Ba4TbSbO8 in Cmmm, no. 65 by r2SCAN shifted to the HSE06 gap (remark: 4f levels left out) => threshold energy for direct absorption of 1 per micrometer 5.24 eV, calculated onset–gap separation (E_onset − E_gap) 0.62 eV, threshold energy for direct absorption of 10 per micrometer 6.10 eV, absorption coefficient at 589 nm from direct transitions 0.00 per μm, ideal solar cell efficiency for a 0.5 μm thick absorber with direct absorption only 0.0 %
La2FeZnN in P4/mmm by r2SCAN => lanthanum 5d density of states at the Fermi energy per eV per lanthanum atom 0.48, lanthanum 4f density of states at the Fermi energy per eV per lanthanum atom 0.070, iron 3d density of states at the Fermi energy per eV per iron atom 0.30, zinc 3d density of states at the Fermi energy per eV per zinc atom 0.008, nitrogen 2p density of states at the Fermi energy per eV per nitrogen atom 0.038
Ta3AlC2 in P6_3/mmc, no. 194 by r2SCAN => bulk modulus B0 238 GPa
BaLaInO4 in Pca2_1, no. 29 by r2SCAN + spin-orbit coupling => r2SCAN band gap with spin-orbit coupling 3.36 eV
Sr2Ru2GeN in Immm, no. 71 by r2SCAN => Re(ε) at 633 nm 1.2, ε″(633 nm) 11
Cs2RbNbTe4 in I-42m, no. 121 by r2SCAN+rVV10 => magnitude of the Rb quadrupole coupling constant 18.2 MHz, highest Rb NQR frequency 9.11 MHz, electric field gradient Vzz at Nb 0.156 ×10²¹ V/m², Nb-site field-gradient asymmetry parameter 0.00, magnitude of the Nb quadrupole coupling constant 1.21 MHz, highest Nb NQR frequency 0.201 MHz
Ir2ZnSn in I4/mmm, no. 139, tin-119 Mössbauer spectra by r2SCAN => isomer shift at Sn nuclei (CaSnO3 or SnO2 standard) 0.99 mm/s, quadrupole splitting (QS) at the Sn site 0.35 mm/s, electric field gradient Vzz at Sn -4.26 ×10²¹ V/m², Sn-site field-gradient asymmetry parameter 0.00
C8H16N2O2 in P2_1/c, no. 14 by r2SCAN+rVV10 => energy spacing of the two uppermost valence bands 0.00 eV